- Al1 As6 In5 (P3m1), neutral antisite As on the In sublattice (As_{In}) (site 5 of 5), cell size N_atoms = 36: HSE06+D3(BJ) calculated widest gap near the Fermi level 0.253 eV, calculated gap between filled and empty levels 0.253 eV
- Ag2SnSi3As6 (P1): PET-MAD-S 1.6 (machine-learned potential) formation energy 0.0 eV/atom
- Ca1 F6 Mn1 (R-3): PBEsol calculated widest gap near the Fermi level 2.418 eV, calculated gap between filled and empty levels 2.418 eV
- Mg2Zn3S4Se (I-4m2): PBEsol+D3(BJ) (remark: doubtful: it includes the strain energy of another functional's geometry) formation energy -1.0 eV/atom
- As5 Bi2 Sb1 Te6 (Pm): HSE06 calculated band gap 0.0 eV
- As2 S1 Se3 Sn6 (P-1): HSE06 density of states within about 0.4 eV of the Fermi level 0.350 states/eV per atom
- As2 Na2 Th1 (P-3m1), (10-11) slab, 6.9 Å thick layer: PBEsol electron affinity 2.6 eV
- Cd1 S2 Te1 Zn2 (P3m1), (11-20) slab, 10.2 Å thick layer: SG4 calculated band gap 1.4 eV
- Al1 In1 O3 (R3c): r2SCAN lattice constant a 5.141 Å, lattice constant c 13.33 Å
- Au1 Nb8 (I4/mmm): r2SCAN lattice constant a 9.738 Å, lattice constant c 3.404 Å, density 9.674 g/cm³, mean distance to the nearest neighbour 2.834 Å, shortest distance between two atoms 2.807 Å
- Al1 As3 Ga2 (R3), Sn at the Al position (Sn_{Al}) (site 1 of 2), 1 in every 8 substituted: N12 (remark: doubtful: it includes the strain energy of another functional's geometry) substitution energy 1.2 eV
- Ag3 Au1 Sc2 (P4mm), Pb at the Ag position (Pb_{Ag}) (next to 5 Ag and 5 Sc), 1 in every 12 substituted: r2SCAN lattice constant a 3.565 Å, lattice constant c 8.922 Å, mean distance from the doped site to its 10 nearest neighbours 3.032 Å, change in volume per atom 2.233 %
- Sc12Te11BrS12 (Imm2): HSE06 density of states within about 0.4 eV of the Fermi level 0.215 states/eV per atom
- As2 Pd1 Y1 (P4/nmm), (101) slab, 11.1 Å thick layer: HSE06 calculated band gap 0.0 eV
- Cu2 In1 Sc2 (P4/mbm), (100) slab, 7.1 Å thick layer: r2SCAN+D3(BJ)+SOC work function 3.5 eV
- In1 O4 Ta1 (C2/m), (001) slab, 19.9 Å thick layer: vdW-DF-cx (remark: doubtful: it includes the strain energy of another functional's geometry) surface energy 1.2 J/m2
- MgSO4 (I-4), Te substituting for S, 1 in 4: HSE06 calculated widest gap near the Fermi level 5.489 eV, calculated gap between filled and empty levels 5.489 eV
- Au3 Cu3 Zn5 (Cm): r2SCAN mean distance from Cu to its 12 nearest neighbours 2.712 Å, mean distance from Zn to its 12 nearest neighbours 2.715 Å
- Sn1 Ti2 (P6_3/mmc), Sb at the Sn position (Sb_{Sn}), 6.25% Sb substitution: r2SCAN lattice constant a 4.731 Å, lattice constant c 5.614 Å, mean distance from the doped site to its 11 nearest neighbours 2.923 Å, change in volume per atom -0.062 %
- Al3 Co1 Ni1 Rh1 (P3m1), (11-20) slab, 4.1 Å thick layer: optB88-vdW (remark: doubtful: it includes the strain energy of another functional's geometry) surface energy 2.0 J/m2
- Al2 C1 In1 (C2/m): SevenNet-l3i5 (machine-learned potential) volume 17 Å³/atom
- Gd2S3-type Y2O3: HSE06 calculated smallest direct gap 4.321 eV; vs experiment: Y2O3 (Ia-3): band gap = 5.6 eV (approximate)
- B2 Co1 Mn1 (Pmc2_1), neutral vacancy on the Mn sublattice (V_{Mn}), cell size N_atoms = 32: HSE06 density of states within about 0.4 eV of the Fermi level 0.196 states/eV per atom, spin polarisation near the Fermi level 4.52 %, net spin moment of the cell 31.15 μB, largest spin moment on one atom 3.148 μB
- Ga1 In1 Mn2 O6 (R3), Si at the Ga position (Si_{Ga}), 1 in every 4 substituted: r2SCAN net spin moment of the cell 33 μB, largest spin moment on one atom 4.225 μB